{"compound": "Ni1 P2 Si1", "space_group": "P3m1, #156", "method": "PET-OMat-S (machine-learned potential)", "Hill shear modulus [GPa]": 40.24, "VRH Young's modulus [GPa]": 106.8, "single-crystal elastic constant C11 [GPa]": 142.4, "single-crystal elastic constant C12 [GPa]": 71.59, "single-crystal elastic constant C13 [GPa]": 72.57, "single-crystal elastic constant C33 [GPa]": 226.5}